Computed values

L21 Cu2InTi; GGA-PBEsol; second-order elastic constant C44: 92.84 GPa; Voigt-Reuss-Hill Poisson ratio ν_VRH: 0.332; polycrystalline P-wave velocity: 5.039 km/s; S-wave velocity of the polycrystalline material: 2.530 km/s; θD from elastic constants: 346.0 K
rhombohedral AsBInN (space group R3m); r²SCAN; volume per atom: 13.6 A^3/atom
cubic Sn3SrTe4 (space group Pm-3m); GGA-PBEsol; volume per atom: 32.5 A^3/atom
Ga3AlP4 (space group P-43m), on the lattice of Ga3AlAs4; DFT-LDA; calculated band gap: 1.18 eV